crystal  space group  system  functional  remark  E_f [eV/atom]  experiment
tetragonal ordered Zr0.6Ti0.4N  I4/mmm  -  PET-OMat-S (machine-learned potential)  -  -1.75  -
orthorhombic ZrTaV2Co2  Amm2  -  GGA-PBE  -  -0.22  -
monoclinic AlB3N2P2  Cm  -  TPSS  doubtful: it includes the strain energy of another functional's geometry  -0.44  -
hexagonal HgInSSe  P-6m2  -  PBE+D3(BJ)  -  -0.24  -
orthorhombic ZrSiO4  Pmn21  -  r²SCAN  -  -3.13  ZrSiO4 (zircon, I41/amd): formation enthalpy -2035.5 kJ/mol (298 K, drop solution calorimetry)
tetragonal BaSrZr2O6  P4/mmm  -  r²SCAN  -  -3.62  -
L10 MnPd  P4/mmm  -  PET-OMat-S (machine-learned potential)  not the ground state  -0.21  -
monoclinic NbTi5C2N2  C2  -  WC  doubtful: it includes the strain energy of another functional's geometry  -1.14  -
tetragonal Tl2Ge2Cl3Br3  P-4m2  -  SevenNet-l3i5 (machine-learned potential)  -  -0.83  -
rhombohedral GeBiSbTe4  R3m  -  r²SCAN  doubtful: it includes the strain energy of another functional's geometry  0.04  -
ordered TaSe1.5S0.5  -  2D sheet  GGA-PBE  -  -0.87  -
CuScCl4  P2/m  -  r²SCAN  doubtful: it includes the strain energy of another functional's geometry  -1.76  -
cubic CuIn2O4  Fd-3m  -  rVV10  -  -1.28  -
In4TeSeS2  P3m1  -  PBE+D3(BJ)  -  -0.45  -
A-site-ordered perovskite BaLaCo2O6  P4/mmm  -  GGA-PBE  -  -1.94  -
KNbSe3  R3m  -  GGA-PBE  -  -0.88  -